Computed values

Task: estimate the one-shot HSE06 on r2SCAN+rVV10 orbitals and geometries result for a free-standing (111) slab of polar orthorhombic (Pca21) HfO2 with 5 cation layers (polar axis ∥ c, 1×2 cell (90 Å²), F⁻ added on the (+) face and O→F substitution on the (−) face, 1 each per cell) (remark: not checked against measurements; includes the effect of the field from its faces' net charge).
Answer: excess energy per surface area (mean of both faces, relative to the crystal and free HF and H2O at 0 K) 1.030 J/m², energy relative to the bulk monoclinic (P21/c) phase and free HF and H2O at 0 K 360.6 meV per cation and energy change from the bare film (per pair of charges put on the faces, taking up HF and giving off H2O, negative if favorable) -3.666 eV

Q: What does r2SCAN+rVV10 give for a free-standing (011) slab of polar orthorhombic (Pca21) ZrO2 with 8 cation layers (polar axis: c, surface substitution: one O by 2 F, substitutions per face: 2, cell area: 38 Å²) (remark: not checked against measurements; includes the effect of the field from its faces' net charge; it may have no barrier to the lower form; only metastable)?
A: The excess energy per surface area (mean of both faces, relative to the crystal and free HF and H2O at 0 K) is -0.171 J/m², the energy relative to the bulk monoclinic (P21/c) phase and free HF and H2O at 0 K is -15.8 meV per cation and the energy above the lowest structure found for this film is 11 meV per cation.

Q: What does LDA on r2SCAN+rVV10 geometries give for a T-phase (P42/nmc) Hf0.5Zr0.5O2 (100) film with 7 layers of metal ions and vacuum on both sides (hkl relative to a 3.6 Å × 3.6 Å × 5.2 Å cell, alternating Hf and Zr cation planes, unpassivated) (remark: not checked against measurements; the film left that phase as it relaxed, and what it became depends on the search)?
A: The excess energy per surface area (mean of both faces, relative to the crystal) is 1.663 J/m², the energy relative to the bulk monoclinic (P21/c) phase is 634.5 meV per cation and the magnitude of the difference between its faces' vacuum levels is 0.00 eV.

Q: What does r2SCAN+rVV10 give for a free-standing (0001) film of 2 cation layers cut from wurtzite (P63mc) ZnO (bare, faces named by its polarization as cut) (remark: not checked against measurements; the film left that phase as it relaxed, and what it became depends on the search)?
A: The excess energy per surface area (mean of both faces, relative to the crystal) is 0.953 J/m², the energy relative to the bulk wurtzite (P63mc) phase is 537.4 meV per cation and the vacuum level at the polarization's positive face minus that at its negative face is -0.02 eV.